{"formula": "Cu2MnSn", "sg": "Fm-3m", "xc": "DFT-r2SCAN", "interband ε2 (3 eV)": 15, "interband ε2 (5 eV)": 8.8}